DFT results

compound & space group & functional & result \\
\hline
C5H4LiNO3S & P-1, triclinic & r2SCAN+rVV10 & distance to the next valence band 0.01 eV \\
NaBi(CO3)2 & C2/c & r2SCAN shifted to the HSE06 gap & refractive index at 589 nm (at 25° from c) 1.71; refractive index at 589 nm (along b) 1.91; refractive index at 589 nm (at 43° from a) 1.96 \\
NaCaTaS4 & P21/m & r2SCAN+rVV10 shifted to the HSE06 gap & refractive index at 589 nm (nearly perpendicular to the ab plane) 2.34; refractive index at 589 nm (along b) 2.37; refractive index at 589 nm (at 7° from a) 2.45 \\
La3MnFe8 & R3m & r2SCAN & magnetisation 1.26 T; spin polarisation at Fermi level -60 % \\